DFT results

Tungsten in an interstitial position (W_i) in Al8SbAs7 [F-43m] (chemically ordered alloy) was studied in r2SCAN with HSE06 band edges (remark: a lower state may be missing), where its no-phonon line energy for hole trapping by the defect in charge state 0 equals 1.06 eV, its reorganization energy for hole capture by the q = 0 defect equals 0.15 eV, its mean phonon energy of the q → q + 1 hole-capture transition with q = 0 equals 38 meV, its Huang–Rhys factor S (lower bound, hole capture, q = 0) equals 4.1, its classical barrier for nonradiative hole capture in charge state 0 equals 1.32 eV and its 300 K emission peak width (FWHM) for capture of a VBM hole by the 0 charge state equals 0.23 eV.

Within r2SCAN with HSE06 band edges, vanadium (V, which isn't a vacancy) on Y's site in rhombohedral YOF [R-3m] (remark: this method missed its lab check on levels) is found to have a zero-phonon line (ZPL) for electron capture at q = +1 of 3.46 eV, a relaxation energy for electron capture in charge state +1 of 1.52 eV, a mean phonon energy ħω for electron capture at q = +1 of 73 meV, a lower limit of the Huang-Rhys parameter for electron capture at q = +1 of 20.8, a classical activation energy for non-radiative electron capture by a centre of charge +1 of 0.62 eV and a PL FWHM (300 K, electron capture, initial charge +1) of 0.83 eV.